Simulation summary

DFT-r2SCAN predicts that interstitial He in Ti4N5 (C2/m) has a change in total magnetic moment of the cell on adding one He atom of 0.00 Bohr magnetons.